Simulation summary

Lu on amorphous HfSiO4 by r2SCAN (remark: a learned potential made the glass; this method failed a lab check: effective work function on HfO₂) → effective metal work function 3.753 eV